Simulation summary

When gaseous Pd(OH)2⁺ (quartet, cation of: dihydroxopalladium) is calculated with r2SCAN-D4//ωB97X-D3(BJ) (remark: the doublet is spin-contaminated, so the true gap may differ much), the E_elec(S = 1/2) − E_elec(S = 3/2) is 0.26 eV.